Computed values

- chlorine-passivated Si(100)-2×1 surface with one chlorine atom on each dimer atom, etch step (*Si)2(*SiCl)SiCl + HCl(g) → (*Si)2SiCl2 + *SiHCl (HCl breaking the Si-Si dimer bond; doped with P; P in place of a subsurface Si, two bonds from the site), 1.18 nm² supercell: r²SCAN+rVV10 (remark: a state is metallic, and so sensitive to the k-mesh; its k-points omit Γ, so the gap may be too wide) calculated initial thin-slab band gap including surface states 0.00 eV, calculated gap between the highest occupied and lowest unoccupied levels of the thin slab at the TS, including surface states 0.00 eV
- non-crystalline SiO2 with free OH at an areal density of 1.4 nm⁻², etch step (*O)3Si(OH) + HF(g) + NH3(g) → (*O)3SiF + H2O(g) + NH3(g) (HF replacing OH, with NH3 as the proton's relay), four-coordinate Si site, Si-O = 1.62/1.64/1.64/1.66 Å in the initial state, 1.62 Å bond dissociates, 1.45 nm² periodic cell: HSE06-D3(BJ)//r²SCAN+rVV10 (remark: one patch of a glass that a learned potential made; one site of one small amorphous model; other bonds change too; the surface is metastable, as it has a lower form) calculated thin-slab E_gap incl. surface states after reaction and desorption of any volatile product 6.95 eV, vacuum-aligned highest occupied level of the product slab, free of gaseous products -8.98 eV, E_LUMO − E_vac of the slab (after the step, any gaseous product desorbed) -2.03 eV
- ZnO(10-10) (wurtzite, P6_3mc, clean surface), etch step CF4(g) → CF3 (on 1 O) + F (on 2 Zn) (CF4 breaking its C-F bond), 1.34 nm² supercell: HSE06-D3(BJ)//r²SCAN+rVV10 calculated initial thin-slab band gap including surface states 2.51 eV, highest occupied orbital energy of the initial slab on the absolute vacuum scale -6.72 eV, slab LUMO energy vs. vacuum before the reaction step -4.22 eV, calculated gap between the highest occupied and lowest unoccupied levels of the thin slab at the TS, including surface states 2.52 eV, calculated bandgap of the thin slab with surface states in the adsorbed-product configuration 2.54 eV
- (100) surface of Si0.5Ge0.5 in the 2×1 reconstruction with one F at each end of every dimer, etch step H(g) → H (on the site's neighbour Si), with the surface's Ge-Si parted (the first reaction of H• near the Si-Si back bond of (*GeF)(*Si)2SiF), at a site with one Si that starts bonded to Si at 2.35, Ge at 2.40, Ge at 2.40 and Ge at 2.40 Å, 1.22 nm² cell: r²SCAN+rVV10 (remark: its k-points omit Γ, so the gap may be too wide; one random arrangement of the alloy) calculated initial thin-slab band gap including surface states 1.41 eV, calculated bandgap of the thin slab with surface states in the adsorbed-product configuration 0.50 eV
- amorphous Si3N4 substrate covered with NH2 at 4.3 per nm² and NH at 4.3 per nm², etch step (*N)3Si(NH2) + H2O(g) → (*N)3Si(OH) + NH3(g) (H2O replacing NH2), four-coordinate Si site, Si-N = 1.72/1.75/1.77/1.77 Å in the initial state, 1.72 Å bond dissociates, 1.16 nm² periodic cell: HSE06-D3(BJ)//r²SCAN+rVV10 (remark: one patch of a glass that a learned potential made; one site of one small amorphous model; the surface is metastable, as it has a lower form) calculated initial thin-slab band gap including surface states 4.34 eV, highest occupied orbital energy of the initial slab on the absolute vacuum scale -5.17 eV, slab LUMO energy vs. vacuum before the reaction step -0.83 eV
- adsorbate-free InP(110), reaction PH2C(CH3)3(g) → PHC(CH3)3* + H* (dissociative adsorption; PHC(CH3)3 goes to the In atom and H to the P atom) at two top atoms that surface each other across a trough (bare In and bare P), 1.47 nm² surface cell: HSE06-D3(BJ)//r²SCAN+rVV10 (remark: its k-points omit Γ, so the gap may be too wide) calculated band gap of the thin slab before the reaction step (surface states included) 2.37 eV, top of the slab's occupied states referenced to vacuum before the step -5.83 eV, energy of the slab's lowest unoccupied state relative to the vacuum level before reaction -3.46 eV, calculated gap between the highest occupied and lowest unoccupied levels of the thin slab at the transition state (surface states included) 2.27 eV, calculated post-reaction bandgap of the thin slab with surface states included and the products still adsorbed 2.19 eV
- AlN(10-10), with one OH on each top Al and one H on each top N, etch step *Al + *OH + HBr(g) → *Al-Br + H2O(g) (HBr turning OH into H2O), 0.93 nm² cell: HSE06-D3(BJ)//r²SCAN+rVV10 (remark: the surface is metastable, as it has a lower form) calculated initial thin-slab band gap including surface states 5.85 eV, highest occupied orbital energy of the initial slab on the absolute vacuum scale -7.55 eV, slab LUMO energy vs. vacuum before the reaction step -1.69 eV, calculated thin-slab E_gap incl. surface states after reaction and desorption of any volatile product 5.88 eV, vacuum-aligned highest occupied level of the product slab, free of gaseous products -7.90 eV, E_LUMO − E_vac of the slab (after the step, any gaseous product desorbed) -2.01 eV
- InGaZnO4 (amorphous, clean surface), etch step Cl2(g) → Cl (on 1 O) + Cl (on 1 Zn) (Cl2 breaking its Cl-Cl bond), 1.16 nm² supercell: HSE06-D3(BJ)//r²SCAN+rVV10 (remark: one patch of a glass that a learned potential made) calculated initial thin-slab band gap including surface states 2.99 eV, highest occupied orbital energy of the initial slab on the absolute vacuum scale -8.03 eV, slab LUMO energy vs. vacuum before the reaction step -5.04 eV, calculated bandgap of the thin slab with surface states in the adsorbed-product configuration 3.05 eV
- Ge(100)-(2×1), with one H on each dimer atom, etch step (*Ge)2(*GeH)GeH + H(g) → (*Ge)2GeH2 + *GeH• (H• breaking the Ge-Ge dimer bond), 1.28 nm² cell: HSE06-D3(BJ)//r²SCAN+rVV10 (remark: its k-points omit Γ, so the gap may be too wide) calculated initial thin-slab band gap including surface states 1.74 eV, highest occupied orbital energy of the initial slab on the absolute vacuum scale -5.11 eV, slab LUMO energy vs. vacuum before the reaction step -3.37 eV, calculated bandgap of the thin slab with surface states in the adsorbed-product configuration 1.29 eV
- 4H-SiC(0001), with one H on each top Si atom, etch step (*C)SiH3 + H(g) → *C• + SiH4(g) (H• breaking the last Si-C back bond, from the Si side; once the site has reacted with 2 H2), 0.98 nm² cell: HSE06-D3(BJ)//r²SCAN+rVV10 (remark: on the hexagonally stacked one of this polytype's two terraces; other bonds change too) calculated gap between the highest occupied and lowest unoccupied levels of the thin slab at the TS, including surface states 1.66 eV
- GaN(10-10) with all top-layer Ga and N atoms singly terminated by OH and H, respectively, etch step *Ga + *NH + HCl(g) + H2O(g) → *Ga-Cl + *NH-H + H2O(g) (HCl splitting its H-Cl bond over Ga and NH, with H2O as the proton's relay), 0.99 nm² supercell: HSE06-D3(BJ)//r²SCAN+rVV10 calculated initial thin-slab band gap including surface states 3.84 eV, highest occupied orbital energy of the initial slab on the absolute vacuum scale -7.14 eV, slab LUMO energy vs. vacuum before the reaction step -3.30 eV, calculated gap between the highest occupied and lowest unoccupied levels of the thin slab at the TS, including surface states 3.85 eV, calculated thin-slab E_gap incl. surface states after reaction and desorption of any volatile product 3.83 eV, vacuum-aligned highest occupied level of the product slab, free of gaseous products -7.47 eV
- monolayer MoS2, with one top S in 16 missing, etch step SOCl2(g) → Cl (on 3 Mo) + SOCl (near the surface, with no covalent bond to it) (SOCl2 breaking its S-Cl bond), 1.40 nm² supercell: r²SCAN+rVV10 (remark: its k-points omit Γ, so the gap may be too wide; the path was followed in a higher electronic state) calculated bandgap of the thin slab with surface states in the adsorbed-product configuration 0.46 eV
- bare bixbyite In2O3(111), etch step CHF3(g) → CHF2 (on 1 O) + F (on 2 In) (CHF3 breaking its C-F bond), 1.78 nm² cell: HSE06-D3(BJ)//r²SCAN+rVV10 calculated initial thin-slab band gap including surface states 2.35 eV, highest occupied orbital energy of the initial slab on the absolute vacuum scale -7.22 eV, slab LUMO energy vs. vacuum before the reaction step -4.87 eV, calculated gap between the highest occupied and lowest unoccupied levels of the thin slab at the TS, including surface states 2.37 eV, calculated bandgap of the thin slab with surface states in the adsorbed-product configuration 2.38 eV
- clean α-Al2O3(1-102) surface, etch step HBr(g) → Br (on 1 Al) + H (on 1 O) (HBr splitting its H-Br bond, starting over Al and O), 1.22 nm² supercell: HSE06-D3(BJ)//r²SCAN+rVV10 calculated initial thin-slab band gap including surface states 5.74 eV, highest occupied orbital energy of the initial slab on the absolute vacuum scale -7.38 eV, slab LUMO energy vs. vacuum before the reaction step -1.64 eV, calculated bandgap of the thin slab with surface states in the adsorbed-product configuration 5.43 eV
- amorphous Si2N2O with 1.7 NH2, 3.4 OH and 3.4 NH per nm², etch step (*NH)2(*O)Si(OH) + HF(g) → (*NH)2SiF(OH) + *OH (HF breaking the Si-O back bond, with a neighbouring group of the surface as the proton's relay), at the Si that starts bonded to O at 1.62, O at 1.66, N at 1.70 and N at 1.73 Å, whose 1.66 Å bond breaks, 1.18 nm² cell: HSE06-D3(BJ)//r²SCAN+rVV10 (remark: one patch of a glass that a learned potential made; one site of one small amorphous model; the surface is metastable, as it has a lower form) calculated initial thin-slab band gap including surface states 5.19 eV, highest occupied orbital energy of the initial slab on the absolute vacuum scale -6.25 eV, slab LUMO energy vs. vacuum before the reaction step -1.06 eV
- fluorinated β-Ga2O3(010), with 2.9 terminal F and 8.7 bridging F per nm², etch step HF(g) → F (on 1 Ga) + H (on 1 O) (HF splitting its H-F bond, starting over Ga and O), 1.37 nm² supercell: HSE06-D3(BJ)//r²SCAN+rVV10 (remark: the surface is metastable, as it has a lower form) calculated initial thin-slab band gap including surface states 4.51 eV, highest occupied orbital energy of the initial slab on the absolute vacuum scale -9.85 eV, slab LUMO energy vs. vacuum before the reaction step -5.34 eV, calculated gap between the highest occupied and lowest unoccupied levels of the thin slab at the TS, including surface states 4.51 eV, calculated bandgap of the thin slab with surface states in the adsorbed-product configuration 4.48 eV
- adsorbate-free AlN(11-20), neutral C atom on N's site, 1.07 nm² surface cell: r²SCAN+rVV10 (remark: its k-points omit Γ, so the gap may be too wide) calculated gap of the thin slab with its surface states (with C in the third atomic layer) 1.01 eV, calculated gap of the thin slab with its surface states (with C in the fourth atomic layer) 1.01 eV